Calculated properties

We ran HSE06 on a missing O atom neighboring substitutional Sr on the Hf site (v_O–Sr_Hf) in monoclinic hafnium oxide (charge -1, spin 1/2, on the O site with 3 Hf at a mean 2.08 Å, about C1 symmetry, nucleus: O with 3 Hf at 2.05 to 2.16 Å, 3.72 Å from the atom with the most spin) and found that its ¹⁷O A_iso is -9.84 MHz, its uniaxial hyperfine constant b of the oxygen-17 nucleus (A∥ = a + 2b) is -1.58 MHz, its e²qQ/h for ¹⁷O is 1.55 MHz, its nuclear quadrupole coupling asymmetry η is 0.51, its Voronoi spin population of the atom is 0.041 electrons and its integrated s spin density inside the atomic PAW sphere is 0.001 electrons.
We ran r2SCAN on HSE06 geometries on a missing In atom neighboring substitutional Mo on the In site (v_In–Mo_In) in bixbyite indium oxide (No. 206) (charge +1, spin 1/2, on the In site with 6 O at a mean 2.18 Å and the In site with 6 O at a mean 2.19 Å, about C1 symmetry, nucleus: O with 3 In at 2.16 to 2.30 Å, with the most spin) (remark: this charge is never the stable one; in a test radical the isotropic part was over 25% off the all-electron value) and found that its ¹⁷O A_iso is -90.1 MHz and its uniaxial hyperfine constant b of the oxygen-17 nucleus (A∥ = a + 2b) is -117 MHz.
When Zr on Si's site next to interstitial O in alpha-quartz SiO2 (P3221) (charge +1, spin 1/2, about C1 symmetry, nucleus: O with 1 Si at 1.61 Å and 1 Zr at 1.92 Å, 2.63 Å from the atom with the most spin) is calculated with DD-PBE0 on HSE06 geometries, the ¹⁷O A_iso is -3.42 MHz, the uniaxial hyperfine constant b of the oxygen-17 nucleus (A∥ = a + 2b) is -3.29 MHz, the e²qQ/h for ¹⁷O is -2.75 MHz and the Voronoi spin population of the atom is 0.015 electrons.
We ran PBEsol on HSE06 geometries on substitutional Ru on the Ti site (Ru_Ti) in rutile titanium dioxide (charge +2, spin 1, about C2 symmetry, nucleus: O with 2 Ti at 1.93 Å and 1 Ru at 2.07 Å, 2.07 Å from the atom with the most spin) and found that its ¹⁷O A_iso is 0.80 MHz, its uniaxial hyperfine constant b of the oxygen-17 nucleus (A∥ = a + 2b) is -1.29 MHz, its e²qQ/h for ¹⁷O is -3.25 MHz and its Voronoi spin population of the atom is 0.017 electrons.
We ran HSE06 on substitutional Y on the Zr site neighboring substitutional N on the O site (Y_Zr–N_O) in zircon (ZrSiO₄) (charge 0, spin 1, about Cs symmetry, nucleus: O with 1 Si at 1.63 Å and 2 Zr at 2.15 to 2.30 Å, 2.6 Å from the atom with the most spin, mean of 2 alike) and found that its ¹⁷O A_iso is -8.35 MHz, its uniaxial hyperfine constant b of the oxygen-17 nucleus (A∥ = a + 2b) is -5.70 MHz, its e²qQ/h for ¹⁷O is -2.46 MHz, its nuclear quadrupole coupling asymmetry η is 0.73, its Voronoi spin population of the atom is 0.061 electrons and its integrated s spin density inside the atomic PAW sphere is 0.002 electrons.
When substitutional Hg on the Zr site (Hg_Zr) in baddeleyite (zirconia) (charge -1, spin 1/2, about C1 symmetry, nucleus: O with 2 Zr at 2.08 to 2.11 Å and 1 Hg at 2.20 Å, with the most spin) is calculated with DD-PBE0 on HSE06 geometries (remark: this charge is never the stable one), the ¹⁷O A_iso is -46.7 MHz, the uniaxial hyperfine constant b of the oxygen-17 nucleus (A∥ = a + 2b) is -59.3 MHz, the e²qQ/h for ¹⁷O is -7.94 MHz and the Voronoi spin population of the atom is 0.365 electrons.
When substitutional Sc on the Mg site neighboring substitutional B on the Mg site (Sc_Mg–B_Mg) in rock-salt magnesium oxide (charge -1, spin 1/2, about Cs symmetry, nucleus: O with 5 Mg at 1.98 to 2.06 Å, 3.23 Å from the atom with the most spin) is calculated with HSE06, the ¹⁷O A_iso is -13.1 MHz, the uniaxial hyperfine constant b of the oxygen-17 nucleus (A∥ = a + 2b) is -2.06 MHz, the e²qQ/h for ¹⁷O is 1.57 MHz, the nuclear quadrupole coupling asymmetry η is 0.19, the Voronoi spin population of the atom is 0.020 electrons and the integrated s spin density inside the atomic PAW sphere is 0.002 electrons.
We ran r2SCAN on HSE06 geometries on substitutional Zn on the Sn site neighboring substitutional Al on the Sn site (Zn_Sn–Al_Sn) in rutile tin dioxide (charge -2, spin 1/2, about Cs symmetry, nucleus: O with 1 Al at 2.01 Å and 1 Sn at 2.15 Å, with the most spin) (remark: in a test radical the isotropic part was over 25% off the all-electron value) and found that its ¹⁷O A_iso is -101 MHz and its uniaxial hyperfine constant b of the oxygen-17 nucleus (A∥ = a + 2b) is -124 MHz.
When substitutional Bi on the Zn site (Bi_Zn) in zincite (zinc oxide) (charge +2, spin 1/2, about C3v symmetry, nucleus: O with 4 Zn at 1.93 to 1.98 Å, 5.3 Å from the atom with the most spin, mean of 3 alike) is calculated with r2SCAN on HSE06 geometries (remark: in a test radical the isotropic part was over 25% off the all-electron value), the ¹⁷O A_iso is -4.17 MHz and the uniaxial hyperfine constant b of the oxygen-17 nucleus (A∥ = a + 2b) is -0.79 MHz.
When substitutional N on the O site neighboring substitutional F on the O site (N_O–F_O) in cubic yttrium oxide (charge +1, spin 1/2, about C1 symmetry, nucleus: O with 4 Y at 2.26 to 2.35 Å, 3.02 Å from the atom with the most spin) is calculated with PBEsol on HSE06 geometries, the ¹⁷O A_iso is -9.02 MHz, the uniaxial hyperfine constant b of the oxygen-17 nucleus (A∥ = a + 2b) is -7.94 MHz, the e²qQ/h for ¹⁷O is 0.84 MHz and the Voronoi spin population of the atom is 0.051 electrons.
We ran r2SCAN on HSE06 geometries on substitutional Cr on the Ge site (Cr_Ge) in rutile germanium dioxide (No. 136) (charge +1, spin 1/2, about D2h symmetry, nucleus: O with 1 Cr at 1.88 Å and 2 Ge at 1.91 Å, 1.88 Å from the atom with the most spin, mean of 2 alike) (remark: in a test radical the isotropic part was over 25% off the all-electron value) and found that its ¹⁷O A_iso is 2.91 MHz and its uniaxial hyperfine constant b of the oxygen-17 nucleus (A∥ = a + 2b) is -2.05 MHz.
We ran DD-PBE0 on HSE06 geometries on a native O interstitial neighboring substitutional La on the Al site (Oᵢ–La_Al) in sapphire (alumina) (charge +1, spin 1/2, about C1 symmetry, nucleus: O with 4 Al at 1.82 to 1.99 Å, 2.96 Å from the atom with the most spin) and found that its ¹⁷O A_iso is -2.51 MHz, its uniaxial hyperfine constant b of the oxygen-17 nucleus (A∥ = a + 2b) is -1.78 MHz, its e²qQ/h for ¹⁷O is 2.69 MHz and its Voronoi spin population of the atom is 0.007 electrons.
We ran r2SCAN on HSE06 geometries on a native O interstitial neighboring substitutional Si on the Hf site (Oᵢ–Si_Hf) in ordered Hf₀.₅Zr₀.₅O₂ (No. 7) (polar orthorhombic phase, Hf and Zr in alternate (001) planes, charge -1, spin 1/2, about C1 symmetry, nucleus: O with 1 O at 1.98 Å, 1 Hf at 2.04 Å and 2 Zr at 2.16 to 2.20 Å, 1.98 Å from the atom with the most spin) (remark: this charge is never the stable one; in a test radical the isotropic part was over 25% off the all-electron value) and found that its ¹⁷O A_iso is -83.7 MHz and its uniaxial hyperfine constant b of the oxygen-17 nucleus (A∥ = a + 2b) is -74.0 MHz.
When Fe on Hf's site in HfSiO4 (I41/amd) (charge -2, spin 2, about D2d symmetry, nucleus: O with 1 Si at 1.63 Å and 2 Hf at 2.08 to 2.32 Å, 4.56 Å from the atom with the most spin, mean of 4 alike) is calculated with r2SCAN on HSE06 geometries (remark: in a test radical the isotropic part was over 25% off the all-electron value), the ¹⁷O A_iso is -0.57 MHz and the uniaxial hyperfine constant b of the oxygen-17 nucleus (A∥ = a + 2b) is -0.17 MHz.
When substitutional Ir on the Ti site (Ir_Ti) in antiferrodistortive strontium titanate (charge +1, spin 1, about C1 symmetry, nucleus: O with 1 Ir at 1.88 Å, 1 Ti at 2.13 Å and 2 Sr at 2.68 to 2.69 Å, 1.88 Å from the atom with the most spin) is calculated with r2SCAN on HSE06 geometries (remark: some of the distortion may be the host's own; in a test radical the isotropic part was over 25% off the all-electron value), the ¹⁷O A_iso is -16.4 MHz and the uniaxial hyperfine constant b of the oxygen-17 nucleus (A∥ = a + 2b) is 10.9 MHz.
We ran PBEsol on HSE06 geometries on substitutional Cd on the Ga site (Cd_Ga) in monoclinic gallium oxide (charge +1, spin 1, on the Ga site with 6 O at a mean 2.00 Å, about Cs symmetry, nucleus: O with 2 Ga at 1.83 Å and 1 Cd at 2.06 Å, 3.14 Å from the atom with the most spin) and found that its ¹⁷O A_iso is -18.1 MHz, its uniaxial hyperfine constant b of the oxygen-17 nucleus (A∥ = a + 2b) is -11.6 MHz, its e²qQ/h for ¹⁷O is 7.83 MHz and its Voronoi spin population of the atom is 0.145 electrons.